Simulation summary

HSE06 run on Ni3Al [Pmmn], (100)-oriented surface, 8.1 Å thick layer finished: work function = 4.8 eV
PBEsol run on NbMoO4 [I-4m2], (100)-oriented surface, 6.0 Å thick layer finished: work function = 4.3 eV
PBEsol run on TiMn2Ga3 [Cmmm], (100) surface, 3.8 Å film (remark: doubtful) finished: work function = 4.3 eV
r²SCAN+D3(BJ) run on VTeSe4 [C2/m], 2D sheet, 2-layer stack finished: work function = 5.7 eV
PBEsol run on Hf2Ge [I4/mcm], (101)-oriented surface, 10.2 Å thick layer finished: work function = 3.6 eV
AM05 run on Ni5Ge [Cmme], (110)-oriented surface, 4.0 Å thick layer finished: work function = 4.8 eV
r²SCAN run on CaInN [P4/nmm], (110)-oriented surface, 10.2 Å thick layer finished: work function = 3.5 eV
PBEsol run on TiVGe [Pnma], (001)-oriented surface, 12.0 Å thick layer finished: work function = 4.3 eV
LDA run on NbNi [P4/mmm], (110)-oriented surface, 9.6 Å thick layer finished: work function = 4.3 eV
r²SCAN run on FeAs4 [C2/m], (001)-oriented surface, 9.3 Å thick layer finished: work function = 5.0 eV
PBEsol run on Pb5HgTe6 [C2/m], (010) surface, 6.8 Å film finished: work function = 4.3 eV
v2-sregTM run on NbNi2Al [P63/mmc], (10-10)-oriented surface, 10.4 Å thick layer finished: work function = 4.2 eV
SG4 run on AgCuTeO [P4/nmm], (100)-oriented surface, 7.5 Å thick layer (remark: doubtful: this method may have relaxed the cell to another structure than the given one) finished: work function = 4.9 eV
PBEsol run on RaCrS2 [P4/nmm], (100)-oriented surface, 9.2 Å thick layer finished: work function = 3.1 eV
HSE06 run on NiCu3 [P4/mmm], (110)-oriented surface, 8.8 Å thick layer finished: work function = 4.6 eV
HSE06 run on Sr2MgAu [P4/mmm], (110) surface, 13.4 Å film finished: work function = 2.6 eV
v2-sregTM run on Pd6Al5 [Immm], (001) surface, 12.9 Å film finished: work function = 4.8 eV
r²SCAN run on Hf2Cu2Ga [P4/mbm], (100) surface, 13.0 Å film finished: work function = 3.6 eV
PBEsol run on Ti6Sn2O [Fm-3m], (111)-oriented surface, 4.8 Å thick layer finished: work function = 4.4 eV
HSE06 run on SrSc4Ni5 [P4/mmm], (110)-oriented surface, 4.5 Å thick layer finished: work function = 2.8 eV
PBEsol run on Rh2Pd3 [R-3m], (0001)-oriented surface, 11.1 Å thick layer finished: work function = 5.4 eV
rMS-RPBEl run on HfPd2Sn, film, in (110) orientation,, thickness ≈ 9 Å finished: work function = 4.1 eV
r²SCAN run on Yb3Co [Pnma], (100)-oriented surface, 7.1 Å thick layer finished: work function = 2.6 eV
PBEsol run on FeAl [Imma], (110)-oriented surface, 9.6 Å thick layer finished: work function = 4.4 eV
HSE06 run on MnAu8Cu2 [C2/m], (110)-oriented surface, 7.7 Å thick layer finished: work function = 4.7 eV
HISS+SOC run on hexagonal ScRuSi, (10-10)-oriented surface, 17.8 Å thick layer (remark: doubtful) finished: work function = 4.1 eV
r²SCAN run on CaCu4Zn2, (101) film, about 8 Å thick (on the ordered crystal's own axes), with Mn for the outermost Cu finished: work function = 3.9 eV
HSE06 run on Ru4CuAl5 [P4/mmm], (110) surface, 8.5 Å film finished: work function = 4.8 eV
PBEsol run on B4P2AsSb [R3m], (11-20)-oriented surface, 5.1 Å thick layer finished: work function = 5.5 eV
r²SCAN run on CaScSb [I4/mmm], (100) surface, 4.5 Å film finished: work function = 3.1 eV
AM05 run on AuCrTe2 [R-3m], (11-20) surface, 5.9 Å film finished: work function = 4.8 eV
WC run on CaYCu2Ge2 [P-3m1], (11-20)-oriented surface, 8.4 Å thick layer finished: work function = 3.6 eV